Computed values

## adsorbed Al(C2H5)3 on Me-amd-precovered (2.5 nm⁻²) Al/Sc-terminated Al3Sc(111), 2.03 nm² cell, Me-amd: N,N'-dimethylacetamidinate
rev-vdW-DF2 results
remark: the layer rearranges into a higher form than its reference, and a lower one may exist
minimum Al(ads)-Al(surf) bond distance: 2.78 Å
shortest adsorbate-to-substrate Al–Sc bond distance: 3.02 Å
shortest adsorbate-to-substrate C–Sc bond distance: 2.42 Å
shortest adsorbate-to-substrate H–Sc bond distance: 2.25 Å
maximum Al-C bond length within the adsorbate: 2.08 Å
length of the longest C-C bond within the adsorbed species: 1.54 Å

## Al(N(CH3)2)2 adsorbed on Al/Co-terminated CoAl(110) precovered with 14.3 Al per nm², 0.91 nm² of surface per periodic cell
rev-vdW-DF2 results
minimum Al(ads)-Al(surf) bond distance: 2.75 Å
shortest adsorbate-to-substrate N–Al bond distance: 1.99 Å
Al–N bond length in the adsorbate: 2.06 Å
C–N bond length in the adsorbate: 1.48 Å